- Na2PdPtCuAg in Cm, (001) surface: DFT-r2SCAN (remark: on the second side of (001), with the saddle 0.19 eV below the gas) dissociative adsorption barrier of gas-phase H₂O (r2SCAN) 0.00 eV